Compound	System	Functional	Remark	Vertical photoluminescence energy for electron capture at charge +2 [eV]
monoclinic HfO2	Hf-site Hg, net spin 0 μB at charge +2 and 1 μB at charge +1	hybrid DFT (HSE06)	such energies were too low in their lab check	3.60